Computed values

Crystal  Symmetry  Case  Functional  Remark  Result
gallium monophosphide (GaP)  -  interstitial hydrogen complexed with a substitutional cadmium impurity at the gallium site, charge -1, spin 1/2, about C3v symmetry, nucleus: P with 1 H at 1.51 Å, 3 Ga at 2.35 to 2.36 Å and 1 Cd at 2.68 Å, 1.51 Å from the atom with the most spin  DD-PBE0 on HSE06 geometries  this charge is never the stable one  net unpaired spin inside the atomic Voronoi polyhedron 0.121 electrons
germanium (Ge)  -  antimony–vacancy pair (E center), at the measured lattice, charge -2, spin 1/2, about Cs symmetry, nucleus: Ge with 4 Ge at 2.45 to 2.46 Å, 4.28 Å from the atom with the most spin, mean of 2 alike  r²SCAN on HSE06 geometries  probably depends on the cell's size  net unpaired spin inside the atomic Voronoi polyhedron 0.018 electrons
monoclinic HfO2  P21/c  Ca on Hf's site next to Ta on Hf's site, charge -2, spin 1/2, about C1 symmetry, nucleus: O with 1 Ta at 2.04 Å and 2 Hf at 2.06 to 2.12 Å, 2.04 Å from the atom with the most spin  r²SCAN on HSE06 geometries  -  net unpaired spin inside the atomic Voronoi polyhedron 0.037 electrons
diamond cubic Si  Fd-3m  interstitial Ti, charge 0, spin 1, about C3v symmetry, nucleus: Ti with 10 Si at 2.43 to 2.78 Å, part of the defect and with the most spin  r²SCAN on HSE06 geometries  the ground state is unsure  net unpaired spin inside the atomic Voronoi polyhedron 1.086 electrons
rutile tin(IV) oxide  -  interstitial hydrogen complexed with a substitutional zinc impurity at the tin site, charge 0, spin 1/2, about C1 symmetry, nucleus: Sn with 6 O at 2.01 to 2.15 Å, 2.15 Å from the atom with the most spin  PBEsol on HSE06 geometries  -  net unpaired spin inside the atomic Voronoi polyhedron -0.006 electrons
rutile titanium(IV) oxide  -  substitutional nickel impurity at the titanium site, charge +1, spin 1/2, about C1 symmetry, nucleus: Ni with 6 O at 1.85 to 1.89 Å, part of the defect, 1.85 Å from the atom with the most spin  DD-PBE0 on HSE06 geometries  this charge is never the stable one; the ground state is unsure  net unpaired spin inside the atomic Voronoi polyhedron 0.005 electrons
hafnon (hafnium(IV) silicate)  -  substitutional titanium impurity at the hafnium site complexed with a substitutional aluminum impurity at the silicon site, charge +1, spin 1, about C1 symmetry, nucleus: Si with 4 O at 1.60 to 1.65 Å, 3.47 Å from the atom with the most spin  HSE06  -  net unpaired spin inside the atomic Voronoi polyhedron -0.004 electrons; net s-electron spin within the atom's projector augmented-wave sphere -0.002 electrons; integrated p spin density inside the atomic PAW sphere -0.003 electrons; atomic d spin population ρd (PAW sphere) 0.001 electrons
4H-carborundum  -  interstitial fluorine complexed with a substitutional titanium impurity at the silicon site, 4H polytype, charge 0, spin 1/2, on the quasi-cubic site of Si, about Cs symmetry, nucleus: F with 1 C at 1.43 Å and 1 Ti at 1.87 Å, part of the defect, 1.87 Å from the atom with the most spin  r²SCAN on HSE06 geometries  this charge is never the stable one  net unpaired spin inside the atomic Voronoi polyhedron 0.015 electrons
C-type yttrium(III) oxide  -  substitutional iron impurity at the yttrium site, charge 0, spin 5/2, on the Y site with 6 O at a mean 2.28 Å, about S6 symmetry, nucleus: Y with 6 O at 2.24 to 2.34 Å, 3.97 Å from the atom with the most spin, mean of 6 alike  HSE06  -  net unpaired spin inside the atomic Voronoi polyhedron 0.003 electrons; integrated p spin density inside the atomic PAW sphere 0.002 electrons; atomic d spin population ρd (PAW sphere) 0.002 electrons; f-orbital spin population in the atom's PAW sphere 0.001 electrons
HfZrO4  Pc  Al on Hf's site next to Ta on Hf's site, polar orthorhombic phase, Hf and Zr in alternate (001) planes, charge -1, spin 1/2, about C1 symmetry, nucleus: Hf with 7 O at 2.04 to 2.26 Å, 3.78 Å from the atom with the most spin  HSE06  -  net unpaired spin inside the atomic Voronoi polyhedron 0.005 electrons; atomic d spin population ρd (PAW sphere) 0.004 electrons
β-trisilicon tetranitride  -  substitutional boron impurity at the silicon site complexed with a substitutional aluminum impurity at the silicon site, charge -1, spin 1/2, about Cs symmetry, nucleus: Si with 4 N at 1.71 to 1.78 Å, 1.78 Å from the atom with the most spin  PBEsol on HSE06 geometries  -  net unpaired spin inside the atomic Voronoi polyhedron 0.008 electrons
alpha-Al2O3  R-3c  Hf on Al's site next to Si on Al's site, charge +1, spin 1/2, about C3 symmetry, nucleus: Hf with 6 O at 2.04 to 2.07 Å, part of the defect, 2.7 Å from the atom with the most spin  PBEsol on HSE06 geometries  this charge is never the stable one  net unpaired spin inside the atomic Voronoi polyhedron 0.123 electrons
zinc-blende SiGe  -  substitutional iridium impurity at the silicon site, an ordered alloy, charge 0, spin 1/2, about C3v symmetry, nucleus: Ge with 4 Si at 2.40 Å, 5.99 Å from the atom with the most spin, mean of 3 alike  DD-PBE0 on HSE06 geometries  -  net unpaired spin inside the atomic Voronoi polyhedron 0.022 electrons
gallium mononitride (GaN)  -  interstitial fluorine complexed with a substitutional manganese impurity at the gallium site, charge +1, spin 1, about Cs symmetry, nucleus: Mn with 1 F at 1.85 Å and 4 N at 1.87 to 1.91 Å, part of the defect and with the most spin  PBEsol on HSE06 geometries  may be spin-contaminated  net unpaired spin inside the atomic Voronoi polyhedron 2.008 electrons
monoclinic ZrO2  P21/c  La on Zr's site next to Si on Zr's site, charge 0, spin 1/2, about C1 symmetry, nucleus: Si with 4 O at 1.63 to 1.69 Å, part of the defect, 3.07 Å from the atom with the most spin  PBEsol on HSE06 geometries  a lower, rearranged state exists  net unpaired spin inside the atomic Voronoi polyhedron 0.000 electrons
alpha-quartz SiO2  P3221  Te on O's site, charge +1, spin 1/2, about C1 symmetry, nucleus: Te with 2 Si at 2.45 to 2.47 Å, part of the defect and with the most spin  r²SCAN on HSE06 geometries  -  net unpaired spin inside the atomic Voronoi polyhedron 0.750 electrons